Computed values

With r2SCAN, we obtain for intermetallic Sr₂Pt₅Cd₅ (space group P6̄m2, no. 187) an electronic density of states near the Fermi level (within about 0.4 eV) of 0.381 states/eV per atom. With vdW-DF2, we obtain for TiMo₃Se₄Te₄ (space group P3m1, no. 156) (under biaxial strain of -1% in the (0001) plane) an electronic density of states near the Fermi level (within about 0.4 eV) of 0.310 states/eV per atom. With MACE-MPA-0+D3(BJ) (machine-learned potential), we obtain for YOBiS₂ (space group P4/nmm, no. 129) a frequency of the lowest Γ-point optical mode (negative values denote imaginary frequencies) of 33.89 cm^-1. Calculations on HfMoCN (space group P3m1) with PET-OMAD-S (machine-learned potential) yield an average volume per atom of 11.0 Å^3/atom.